Q: What does the relaxation of a second structure type (r²SCAN+rVV10) give for tetragonal ordered In0.5Al0.5Bi (No. 122)?
A: The DFT-calculated bandgap of the α-NaFeO2-type phase is 0.00 eV.